tetragonal P42/nmc phase of Hf$_{0.5}$Zr$_{0.5}$O$_{2}$ with Al on 6.25% of the cation sublattice, 1.56% of O sites vacant for charge compensation and a further 3.12% vacant without compensation, stress-free, one quasi-random Hf15Zr15Al2O61 cell | r2SCAN meta-GGA (remark: not checked against measurements; the tetragonal cell is distorted, and is tetragonal only on average; the cell is held, and may deform if free; the atoms moved further after the cell was relaxed, which leaves some stress) | mean optical dielectric constant 5.14
the reaction CH3C(O)O* + O* → CH2C(O)O* + OH* on Mo(111) | harmonic transition-state theory on optB88-vdW//rev-vdW-DF2 (remark: the same calculation in rev-vdW-DF2 missed its lab check on barriers) | log10 of the site-normalized forward rate constant in s⁻¹ at unit coverages, 200 °C 6.1 | log10 of the site-normalized forward rate constant in s⁻¹ at unit coverages, 300 °C 7.0 | log10 of the site-normalized forward rate constant in s⁻¹ at unit coverages, 400 °C 7.7 | log₁₀(k_−1/s⁻¹), reverse step, per site with θ = 1 for each reacting adsorbate, T = 300 °C 10.1